{"formula": "Ga₂Pt", "sg": "I4/mmm", "case": "Zn substituting for Ga (Zn_Ga), doped with 6.25% zinc and biaxially strained by -0.8% in the (001) plane", "xc": "PBE", "electronic DOS in a window of about ±0.4 eV centered on the Fermi energy [states/eV per atom]": 0.391}
{"formula": "Al₅Cu₂NiCo₂", "sg": "P4mm", "xc": "LDA", "electronic DOS in a window of about ±0.4 eV centered on the Fermi energy [states/eV per atom]": 0.416, "maximum spin magnetic moment on a single atom [Bohr magnetons]": 0.001}
{"formula": "InZr₂C MAX phase", "sg": "P6₃/mmc", "case": "Zn substituting for In (Zn_In), Zn doping level: 25%", "xc": "PBEsol", "electronic DOS in a window of about ±0.4 eV centered on the Fermi energy [states/eV per atom]": 0.462}
{"formula": "PbTa₃", "sg": "Pm3̄n", "case": "Nb substituting for Ta (Nb_Ta), Nb doping level: 16.7%", "xc": "PBE", "remark": "doubtful", "electronic DOS in a window of about ±0.4 eV centered on the Fermi energy [states/eV per atom]": 0.936}
{"formula": "Ag₃Sb", "sg": "Pmmn", "case": "biaxially strained by +2% in the (010) plane", "xc": "PBE", "electronic DOS in a window of about ±0.4 eV centered on the Fermi energy [states/eV per atom]": 0.246}
{"formula": "AlFeCo2", "sg": "P4/mmm", "case": "Mo substituting for Fe, 25% Mo", "xc": "r²SCAN", "electronic DOS in a window of about ±0.4 eV centered on the Fermi energy [states/eV per atom]": 0.367, "DOS spin polarization near EF [%]": 57.24, "net spin magnetisation per cell [Bohr magnetons]": 17.89, "maximum spin magnetic moment on a single atom [Bohr magnetons]": 3.018}
{"formula": "ordered Sn₀.₁Ge₀.₉", "sg": "Cm", "case": "Si substituting for Ge (Si_Ge) (site 8 of 9), sublattice concentration 1/27", "xc": "r²SCAN", "electronic DOS in a window of about ±0.4 eV centered on the Fermi energy [states/eV per atom]": 0.039}
{"formula": "TiThB₄", "sg": "Cmmm", "case": "neutral B vacancy (V_B) (site 1 of 3), 24-atom supercell", "xc": "PBEsol", "electronic DOS in a window of about ±0.4 eV centered on the Fermi energy [states/eV per atom]": 0.388}
{"formula": "B2 cobalt aluminide", "xc": "PBEsol", "electronic DOS in a window of about ±0.4 eV centered on the Fermi energy [states/eV per atom]": 0.482}
{"formula": "L12 InAg₃", "sg": "Pm3̄m", "case": "neutral Ag on the In site (Ag_In), 32-atom supercell", "xc": "LDA", "remark": "doubtful: the k-mesh, or the interpolation on it, may be too coarse", "electronic DOS in a window of about ±0.4 eV centered on the Fermi energy [states/eV per atom]": 0.286}
{"formula": "cupric oxide", "sg": "P4₂/mmc", "case": "neutral Cu vacancy (V_Cu), 32-atom supercell", "xc": "PBE+U", "electronic DOS in a window of about ±0.4 eV centered on the Fermi energy [states/eV per atom]": 0.500}
{"formula": "fcc La", "sg": "Fm-3m", "case": "neutral O interstitial, 36-atom cell", "xc": "LDA", "electronic DOS in a window of about ±0.4 eV centered on the Fermi energy [states/eV per atom]": 1.461}
{"formula": "diamond-cubic Ge", "sg": "Fd-3m", "case": "As substituting for Ge, 1 in 32", "xc": "PBEsol", "electronic DOS in a window of about ±0.4 eV centered on the Fermi energy [states/eV per atom]": 0.186}
{"formula": "Nb₂ZrHf₃N₆", "sg": "P3m1", "case": "O substituting for N (O_N) (site 2 of 6), sublattice concentration 1/18", "xc": "PBE", "electronic DOS in a window of about ±0.4 eV centered on the Fermi energy [states/eV per atom]": 0.349}
{"formula": "TiSeTe", "sg": "P6̄m2", "case": "Nb substituting for Ti (Nb_Ti) (next to 6 Se), Nb doping level: 12.5%", "xc": "rev-vdW-DF2", "electronic DOS in a window of about ±0.4 eV centered on the Fermi energy [states/eV per atom]": 0.733}
{"formula": "ordered Cs₀.₂₅K₀.₇₅", "sg": "P4/mmm", "xc": "WC", "electronic DOS in a window of about ±0.4 eV centered on the Fermi energy [states/eV per atom]": 0.888}
{"formula": "ZrTa₂HfSi₄", "sg": "Pmm2", "case": "+2% biaxial strain in the (001) plane ({10-10} of the parent hexagonal lattice)", "xc": "LDA", "electronic DOS in a window of about ±0.4 eV centered on the Fermi energy [states/eV per atom]": 0.476}
{"formula": "WHf₃O₈", "sg": "Cmmm", "xc": "PBE", "remark": "doubtful", "electronic DOS in a window of about ±0.4 eV centered on the Fermi energy [states/eV per atom]": 0.522}
{"formula": "IrNi₃Si₄", "sg": "Pm", "case": "neutral Si on the Ni site (Si_Ni) (site 1 of 3), 32-atom supercell", "xc": "PBEsol", "electronic DOS in a window of about ±0.4 eV centered on the Fermi energy [states/eV per atom]": 0.306}
{"formula": "SnW₂NbS₈", "sg": "P6̄m2", "case": "neutral Sn on the S site (Sn_S) (site 1 of 4), 36-atom supercell", "xc": "rev-vdW-DF2", "electronic DOS in a window of about ±0.4 eV centered on the Fermi energy [states/eV per atom]": 0.366}
{"formula": "Mg2Pb", "sg": "P-3m1", "case": "neutral Mg-on-Pb antisite, 27-atom cell", "xc": "LAK", "electronic DOS in a window of about ±0.4 eV centered on the Fermi energy [states/eV per atom]": 0.382}
{"formula": "ordered Si₀.₅Sn₀.₅", "sg": "P1", "case": "neutral Sn vacancy (V_Sn) (site 3 of 4), 32-atom supercell", "xc": "PBE", "electronic DOS in a window of about ±0.4 eV centered on the Fermi energy [states/eV per atom]": 0.190}
{"formula": "ReHgO₃", "sg": "Pm3̄m", "xc": "r2SCAN+D3(BJ)+SOC", "electronic DOS in a window of about ±0.4 eV centered on the Fermi energy [states/eV per atom]": 0.523}
{"formula": "CSi₉", "sg": "I4̄m2", "case": "neutral Si vacancy (V_Si) (site 5 of 5), 50-atom supercell", "xc": "r²SCAN", "electronic DOS in a window of about ±0.4 eV centered on the Fermi energy [states/eV per atom]": 0.036}
{"formula": "CuSrSb", "sg": "P6₃/mmc", "xc": "PBEsol", "electronic DOS in a window of about ±0.4 eV centered on the Fermi energy [states/eV per atom]": 0.256}
{"formula": "Al₈Cu₃Ni₂Co₃", "sg": "Pmm2", "xc": "SCAN", "electronic DOS in a window of about ±0.4 eV centered on the Fermi energy [states/eV per atom]": 0.315, "DOS spin polarization near EF [%]": 1.08, "maximum spin magnetic moment on a single atom [Bohr magnetons]": 0.791}
{"formula": "iridium oxide", "sg": "P4₂/mnm", "case": "Si substituting for Ir (Si_Ir), sublattice concentration 1/8", "xc": "LDA", "electronic DOS in a window of about ±0.4 eV centered on the Fermi energy [states/eV per atom]": 0.422}
{"formula": "WMoTi₂C₂N₂", "sg": "Pm", "xc": "r²SCAN", "electronic DOS in a window of about ±0.4 eV centered on the Fermi energy [states/eV per atom]": 0.174, "DOS spin polarization near EF [%]": -2.47, "maximum spin magnetic moment on a single atom [Bohr magnetons]": 0.751}
{"formula": "Pd2Ni2SiGe3", "sg": "Pm", "case": "Al substituting for Si, 1 in 4", "xc": "r²SCAN", "electronic DOS in a window of about ±0.4 eV centered on the Fermi energy [states/eV per atom]": 0.309}
{"formula": "NbMoSe4", "sg": "Pmma", "case": "As substituting for Se (next to 1 Mo and 2 Nb), 1 in 16", "xc": "LDA", "remark": "doubtful: the cells may differ in a second way, such as a distortion that only some of them made, so their differences needn't come from the stated change", "electronic DOS in a window of about ±0.4 eV centered on the Fermi energy [states/eV per atom]": 0.528}
{"formula": "NiTaSi", "sg": "F4̄3m", "case": "neutral Ta vacancy (V_Ta), 24-atom supercell", "xc": "revPBE", "electronic DOS in a window of about ±0.4 eV centered on the Fermi energy [states/eV per atom]": 0.402}
{"formula": "CrZrHfN₃", "sg": "P3m1", "xc": "PBE", "electronic DOS in a window of about ±0.4 eV centered on the Fermi energy [states/eV per atom]": 0.302, "maximum spin magnetic moment on a single atom [Bohr magnetons]": 1.857}